First-principles data

With DD-PBE0 on HSE06 geometries, we obtain for the H_i–La_Zr pair in monoclinic zirconium(IV) oxide (charge -1, spin 1/2, about C1 symmetry, nucleus: Zr with 7 O at 2.14 to 2.23 Å and 1 H at 2.37 Å, with the most spin) (remark: hardly checked against measurements for such a metal; this charge is never the stable one; much of the isotropic part may be the PAW potential's error; the isotropic part is numerically unsure by about 3 MHz; the orbital term is left out, and may be large; the isotropic part lacks core polarization) an a_iso(⁹¹Zr) of 65.8 MHz. With PBEsol on HSE06 geometries, we obtain for the Y_Hf–Ti_Hf pair in ordered Hf0.5Zr0.5O2 [Pc] (polar orthorhombic phase, Hf and Zr in alternate (001) planes, charge 0, spin 1/2, about C1 symmetry, nucleus: Zr with 7 O at 2.03 to 2.25 Å, 3.18 Å from the atom with the most spin) (remark: hardly checked against measurements for such a metal; a lower, rearranged state exists; the isotropic part is numerically unsure by about 3 MHz; the isotropic part lacks core polarization) an a_iso(⁹¹Zr) of 2.72 MHz.